Computed values

Pb4SnSe4Te (space group R-3m) by AM05 (remark: doubtful) -> electron band mass 0.12 m0
ordered Ga0.2Al0.8As0.8Sb0.2 (space group Cm, #8) by r²SCAN -> electron band mass 0.11 m0
Sb2SSe2 (space group R3m, #160), free-standing 2D crystal, 2-layer stack by HSE06+D3 -> electron band mass 0.13 m0
Ga3TeSeS (space group Cm), sheet, 2 layers by rVV10 -> electron band mass 0.15 m0
Cu4MgCaSi2Se6Te2 (space group Cm, #8) by HSE06 -> electron band mass 0.19 m0
ordered Cs0.25Rb0.25K0.5NaSe (space group I4mm, #107) by HSE06 -> electron band mass 0.26 m0
AlInBaTe4 (space group P4/nbm, #125) by GGA-PBEsol -> electron band mass 0.22 m0
ScTeI (space group Pmmn, #59), free-standing 2D crystal, 3-layer stack by HSE06+D3 (remark: doubtful) -> electron band mass 0.46 m0
BiAlNi2Ti2 (space group I-42d, #122) by GGA-PBEsol -> electron band mass 0.73 m0
CrLaCl6 (space group Fm-3m, #225) by GGA-PBEsol (remark: doubtful) -> electron band mass 0.70 m0
Sn2ZrS5Se (space group Cm, #8) by TASK (remark: doubtful) -> electron band mass 1.00 m0
NbK3Se2Te2 (space group Fmm2, #42) by r²SCAN+D3(BJ) -> electron band mass 1.02 m0
Zn6TeSe5 (space group C2, #5) by r²SCAN -> electron band mass 0.10 m0
Rb2TeBr2Cl2I2 (space group C2/m, #12) by r²SCAN (remark: doubtful) -> electron band mass 0.58 m0
mercury selenide (space group Pnma, #62) by mBJ (remark: doubtful) -> electron band mass 0.61 m0 [expt.: HgSe (F-43m): electron mass = 0.03 m_e (density-of-states)]
Sb2S3 (space group P-1), sheet, 1 layer by HSE12s -> electron band mass 0.62 m0